Simulation summary

When the (100) surface of Ta2WMo2 (C2/m) (6.5 Å film) is calculated with DFT-PBEsol, the E_surf is 3.40 J/m2.

When a neutral tungsten-on-molybdenum antisite defect (W_Mo) (site 1 of 2) in TaWMo2Se8 (Pmm2, no. 25) (supercell size: 24 atoms) is calculated with PBE+D3(BJ), the mean outward NN displacement Δr around the defect is 0.001 Å and the largest host-atom relaxation distance is 0.021 Å.

When the (11-20) surface of NiAgIn (P3m1) (4.4 Å film) is calculated with DFT-PBEsol, the E_vac − EF is 4.46 eV.

We ran DFT-PBEsol on the (101) surface of CuO (P42/mmc) (7.6 Å film) and found that its E_surf is 0.78 J/m2.

When tin at the indium position (Sn_In) in CuAu-type CuInSe2 (1 of 8 replaced) is calculated with DFT-r2SCAN, the substitution energy is 1.37 eV.

When Ta2C (P-31m, no. 162) is calculated with PET-MAD-S 1.6 (machine-learned potential), the second-order elastic constant C44 is 170.2 GPa, the Voigt-Reuss-Hill Poisson ratio ν_VRH is 0.275, the longitudinal acoustic velocity (polycrystalline average) is 5.444 km/s, the S-wave velocity of the polycrystalline material is 3.035 km/s and the Debye temperature (elastic) is 420.4 K.

When Mg7ZnS6SeTe (Cm, no. 8) is calculated with DFT-PBEsol, the mean separation ⟨d⟩ between zinc and its 4 closest neighbors is 2.382 Å and the mean separation ⟨d⟩ between magnesium and its 4 closest neighbors is 2.507 Å.

We ran DFT-PBEsol on a (100) slab of CoNiB2 (Pmn21, no. 31) (5.9 Å slab) and found that its average nearest-neighbor distance is 1.910 Å, its vertical distance between the film's topmost and bottommost nuclei is 4.399 Å and its shortest interatomic distance d_min is 1.770 Å.

We ran DFT-PBE on a (11-20) slab of Ge2Si (P3m1, no. 156) (hydrogen-terminated film, 4.0 Å thick) and found that its calculated Eg is 2.12 eV.

We ran DFT-PBEsol on ordered Sc0.5Al0.5N (P4/mmm, no. 123) and found that its formation energy per atom is -1.54 eV/atom.

When indium at the tin position (In_Sn) (8-fold site) in Ba5Sn3 (Fmmm, no. 69) (1 of 12 replaced) is calculated with DFT-PBEsol, the unit-cell parameter a is 12.52 Å, the cell parameter along the b axis is 12.54 Å, the c is 17.05 Å, the mean dopant-site bond length (CN = 8) is 3.755 Å and the lattice volume change on a per-atom basis is 0.592 %.

We ran DFT-PBEsol on nitrogen at the oxygen position (N_O) (site 3 of 3) in SiO2 (Ima2, no. 46) (N doping level: 12.5%) and found that its unit-cell parameter a is 10.07 Å, its cell parameter along the b axis is 8.541 Å, its c is 5.115 Å, its mean dopant-site bond length (CN = 2) is 1.701 Å and its lattice volume change on a per-atom basis is 1.579 %.

When a (110) slab of ZnTe (19.3 Å slab) is calculated with DFT-PBE, the EA is 3.45 eV. Experiment gives ZnTe (zincblende, F-43m) an electron affinity of 3.53 eV.

We ran DFT-r2SCAN on a neutral aluminum-on-titanium antisite defect (Al_Ti) in TiNbCuAl5 (P4/mmm, no. 123) (32-atom host supercell, chemical potentials taken from the elemental phases) and found that its formation energy E_f is 0.62 eV.

We ran HSE06@PBE on ferroelectric LiNbO3 and found that its calculated lowest direct bandgap is 5.495 eV. Measurements on it find a smallest direct gap of 4.3 eV (single crystal, 298 K, direct transition).

When GeZrO4 (Cmmm, no. 65) is calculated with HSE06@PBE, the calculated lowest direct bandgap is 3.210 eV.